Computed values

Crystal  Space group  Case  Method  Remark  Result
clean Si(001)-(2×1) surface  -  reaction Si3H8(g) → Si3H7* + H* (dissociative adsorption) at the two atoms of one dimer (bare Si and bare Si), A = 2.36 nm² per surface cell  HSE06-D3(BJ)//r²SCAN+rVV10  r2SCAN+rVV10 missed its lab check on barriers; a lower path may exist  energy barrier measured from the adsorbed state 0.21 eV; ΔE‡ measured from the infinitely separated reactants -0.83 eV; backward reaction barrier 2.03 eV; overall energy barrier (largest rise from any state to a later one) 0.21 eV
dissociative ionization of gaseous Co(SiCl3)(CO)2 to Co(CO)2⁺ + SiCl3 + 2e⁻ by electron impact  -  -  PBE0-D3(BJ)//ωB97X-D3(BJ)  not checked against measurements; a ground state's spin is unsure  0 K thermochemical limit for the reaction 9.02 eV
freestanding anatase (I41/amd) TiO2 (112) slab with 6 cation layers  -  1 O adsorbed as peroxide per 29 Å² cell on each surface  r²SCAN+rVV10  not checked against measurements  bulk-referenced out-of-plane strain between cation planes 1 and 2 (labeled from the surface, two-face average) -2.4 %; bulk-referenced out-of-plane strain between cation planes 2 and 3 (labeled from the surface, two-face average) 0.1 %; bulk-referenced out-of-plane strain between cation planes 3 and 4 (labeled from the surface, two-face average) -0.7 %
a-InGaZnO (In:Ga:Zn = 1:1:2)  -  Zn atom (bonded to 4 O at 1.90 to 2.03 Å), defect-free, melt-quenched sample 4  LAK on r²SCAN geometries  such values missed their lab check; a learned potential made the glass; the sign means little, as η is near 1  QCC C_Q for Zn-67 -19.1 MHz
polar dissociation of an isolated SeOCl2 molecule to SeCl2⁺ and O⁻ by electron impact  -  -  CCSD(T)//ωB97X-D3(BJ)  not checked against measurements  0 K thermochemical limit for the reaction 11.58 eV
MoSi2  #139  dissolved Al, rich limits from the elemental reference phases or the onset of spontaneous vacancy formation, neglecting secondary compound phases  PBEsol on r²SCAN geometries  not checked against measurements; may not be converged with the cell's size; this route is in doubt  activation energy for interstitial diffusion at equilibrium under Mo-rich conditions, referenced to the most stable site 6.68 eV; activation energy for interstitial diffusion at equilibrium under Si-rich conditions, referenced to the most stable site 5.78 eV
one Pd atom on free-standing pristine graphene, at 2% biaxial tension  -  where it lands, in a periodic sheet of 72 atoms  r²SCAN+rVV10  -  work function of the atom-bearing side 4.08 eV
wurtzite BeO  P63mc  Mo on Be's site  r2SCAN  -  nearest-neighbour Mo–O distance, charge state -1 2.06 angstrom; Δr(Mo) from the lattice site, q = -1 0.08 angstrom; nearest-neighbour Mo–O distance, charge state -2 2.10 angstrom; Δr(Mo) from the lattice site, q = -2 0.46 angstrom; nearest-neighbour Mo–O distance, charge state -3 2.10 angstrom; Δr(Mo) from the lattice site, q = -3 0.42 angstrom